Calculated properties

We ran PBE on the SrAg₄As₂(101̄1) surface (space group R3̄m, #166) (t_film = 7.9 Å) and found that its density of states within about 0.2 eV of the Fermi level is 0.316 states/eV per atom.
We ran HSE06@PBE on a neutral O vacancy (site 16 of 16) in Ba3SrMo4O16 (space group P1) (24-atom cell) and found that its calculated widest gap near the Fermi level is 3.326 eV and its calculated gap between filled and empty levels is 2.482 eV.
We ran EAM (force field) on NiAg₂Cu₃ (space group C2/m, #12) and found that its volume is 13.9 Å³ per atom.
When the (110) surface of NaI (space group Fm-3m) (4.5 Å film) is calculated with vdW-DF-cx, the surface energy is 0.26 J/m².